r²SCAN+U gives LiSr7W16O48 [P1] a density of 7.00 g/cm³ and an energy above competing phases of 89 meV/atom.

DFT (r2SCAN) gives BiScSe [P4/nmm] a density of 7.18 g/cm³, an energy above competing phases of 124 meV/atom, a cohesive energy of 4.10 eV/atom and a states at Fermi level of 0.46 per eV per atom.

In the lab, Hf2AlC (P63/mmc) shows a density of 9.94 g/cm³ (theoretical density from lattice parameters). DFT (r2SCAN) predicts that MAX-phase Hf₂AlC has a density of 9.94 g/cm³, an energy above competing phases of 24 meV/atom, a cohesive energy of 6.75 eV/atom and a states at Fermi level of 0.27 per eV per atom.

DFT (r2SCAN) gives Ti₃GaN [Pm3̄m] a density of 5.51 g/cm³, an energy above competing phases of 110 meV/atom, a cohesive energy of 5.39 eV/atom and a states at Fermi level of 0.83 per eV per atom.

r²SCAN+rVV10 gives Rb2Ag2ZrS4 [C222] a density of 4.15 g/cm³, an energy above competing phases of 17 meV/atom and a cohesive energy of 4.11 eV/atom.

r²SCAN+rVV10 predicts that La2Te2S [Pnma] has a density of 6.10 g/cm³, an energy above competing phases of 14 meV/atom and a cohesive energy of 5.41 eV/atom.

r²SCANh predicts that Mg₇Zn₁₆BeS₂₄ [Pm] has a density of 3.41 g/cm³ and an energy above competing phases of 23 meV/atom.

DFT (r2SCAN) gives CsMo₆Te₇ [R3̄] a density of 6.57 g/cm³, an energy above competing phases of -1 meV/atom, a cohesive energy of 4.07 eV/atom and a states at Fermi level of 0.31 per eV per atom.

DFT (r2SCAN) predicts that Bi₄In₄O₁₅(OH) [Pm] (spin polarisation off) has a density of 7.88 g/cm³, a cohesive energy of 3.96 eV/atom and a states at Fermi level of 0.07 per eV per atom.

DFT (r2SCAN) predicts that Y₃RuO₇ [C222₁] has a density of 5.61 g/cm³, an energy above competing phases of -9 meV/atom and a cohesive energy of 6.55 eV/atom.

In the lab, TlBiTe2 (R-3m) shows a density of 8.06 g/cm³ (rhombohedral, experimental density). DFT (r2SCAN) predicts that thallium bismuth ditelluride [R3̄m] has a density of 7.78 g/cm³, an energy above competing phases of -40 meV/atom and a cohesive energy of 2.58 eV/atom.

DFT (r2SCAN) gives InAl₂Sb₃ [Cc] a density of 4.74 g/cm³, an energy above competing phases of 3 meV/atom and a cohesive energy of 3.13 eV/atom.